When CaIn5Ga (P4/mmm) is calculated with r2SCAN meta-GGA, the energy above hull is 70 meV/atom.
In the lab, MoO2 (P21/c) shows a cohesive energy of 6.03 eV per atom (atomization enthalpy at 298 K, from measured heats, thermochemical cycle). In the lab, MoO2 (rutile-type) shows a density of 6.47 g/cm³. We ran r2SCAN meta-GGA on molybdenum dioxide (MoO<sub>2</sub>) (P-42<sub>1</sub>m) and found that its energy above hull is 33 meV/atom, its cohesive energy is 5.85 eV/atom, its states at Fermi level is 0.19 per eV per atom, its unenhanced Sommerfeld coefficient is 1.35 mJ/(mol K²) and its density is 6.43 g/cm³.
We ran r²SCAN+rVV10 on Sr4AsS2 (Cmcm) and found that its energy above hull is 71 meV/atom, its cohesive energy is 4.27 eV/atom and its density is 3.78 g/cm³.
When CaMn5O7 (P21/m) is calculated with r²SCAN+U, the energy above hull is 36 meV/atom and the density is 4.86 g/cm³.
When Ba<sub>2</sub>CuF<sub>14</sub>Mo<sub>2</sub> (C2/c) is calculated with r²SCAN+U, the energy above hull is 49 meV/atom.
We ran r2SCAN meta-GGA on Mn<sub>2</sub>TiW (Fm-3m) and found that its energy above hull is 26 meV/atom.
We ran r2SCAN meta-GGA on BaIn<sub>11</sub> (I4<sub>1</sub>/amd) and found that its energy above hull is 63 meV/atom.
When GeLa<sub>4</sub>Rh (P2<sub>1</sub>/m) is calculated with r2SCAN meta-GGA, the energy above hull is 78 meV/atom, the states at Fermi level is 0.87 per eV per atom and the unenhanced Sommerfeld coefficient is 12.24 mJ/(mol K²).
When Ba6Pd2I3Br (C2/m, No. 12) is calculated with r²SCAN+rVV10, the energy above hull is 14 meV/atom, the states at Fermi level is 0.52 per eV per atom and the unenhanced Sommerfeld coefficient is 14.5 mJ/(mol K²).
We ran r2SCAN meta-GGA on NiP<sub>8</sub>Ta (P-31c) and found that its energy above hull is 36 meV/atom.
We ran r²SCAN+rVV10 on BaRhSi (P4/nmm) and found that its energy above hull is 0.0 meV/atom, its states at Fermi level is 0.44 per eV per atom and its unenhanced Sommerfeld coefficient is 3.12 mJ/(mol K²).